Task: estimate the rVV10 result for GeSc₂Te₄ (R3̄m).
Answer: K_0 34 GPa

Task: estimate the MACE-MPA-0 (machine-learned potential) result for ordered Cd₀.₂Hg₀.₈S (I4̄m2).
Answer: K_0 49 GPa

Task: estimate the PET-OMat-S (machine-learned potential) result for γ-MnSe (remark: not the ground state).
Answer: K_0 47 GPa

Task: estimate the PET-OMat-S (machine-learned potential) result for ordered Mg₀.₂Hg₀.₂Cd₀.₆S (R3m).
Answer: K_0 53 GPa